DFT results

corundum (Al2O3), carbon–oxygen defect pair (C_{Al}–O_{i}), charge +2, spin 1/2, about C1 symmetry, nucleus: Al with 6 O at 1.82 to 2.00 Å, 1.92 Å from the atom with the most spin
functional: PBEsol on HSE06 geometries
remark: the isotropic part lacks core polarization
²⁷Al isotropic hyperfine coupling constant: -14.5 MHz
²⁷Al anisotropic hyperfine constant b (A∥ = a + 2b): 0.68 MHz

wurtzite AlN, germanium atom occupying a nitrogen lattice site (Ge_{N}), charge +1, spin 1, about Cs symmetry, nucleus: Al with 4 N at 1.86 to 1.93 Å, 4.71 Å from the atom with the most spin, mean of 2 alike
functional: hybrid DFT (HSE06)
remark: the isotropic part lacks core polarization
²⁷Al isotropic hyperfine coupling constant: 5.76 MHz
²⁷Al anisotropic hyperfine constant b (A∥ = a + 2b): 0.98 MHz